Within r²SCAN, a neutral vacant nickel site in Pt$_2$NiCu$_5$ (Pbam, No. 55) (32-atom supercell, referenced to the pure elements) is found to have an E$_f$ of 0.95 eV. A neutral vacant sulfur site in ordered ZnS$_{0.25}$Te$_{0.75}$ (Amm2, No. 38) (32-atom supercell, referenced to the pure elements) was studied in HSE, where its E$_f$ equals 3.72 eV. A neutral Te vacancy (next to 2 Hf and 1 Ta) in Hf2TaSe3Te3 (Cm) (27-atom cell, from the pure elements) was studied in r²SCAN (remark: doubtful: it includes the strain energy of another functional's geometry), where its E$_f$ equals 2.62 eV. Within r²SCAN, a neutral vacant vanadium site (site 1 of 2) in TiV$_2$MoN$_4$ (P3m1, No. 156) (32-atom supercell, referenced to the pure elements) is found to have an E$_f$ of 4.20 eV.